Computed values

Calculations on Bi₆TeO₁₂ (R3̄) with r2SCAN meta-GGA yield a ρ_calc of 8.79 g/cm^3 and a cohesive energy (E_coh) of 3.91 eV atom⁻¹.

Calculations on Lu₆PtCl₁₀ (P1̄) with r2SCAN+rVV10 with independent particles and HSE06's gap, where absorption reaches 1 per μm (remark: by direct transitions alone, 0.20 eV above the indirect gap) yield an absorption onset (α = 1 μm⁻¹) of 1.59 eV.